Simulation summary

Within r2SCAN+rVV10, from the Fermi surface, NiRuTaTe2 (space group P21) is found to have an average unscreened plasma frequency of 1.40 eV.

Within r2SCAN, from the Fermi surface, NiPa2AsP (space group P6_3/mmc) is found to have an average unscreened plasma frequency of 0.55 eV.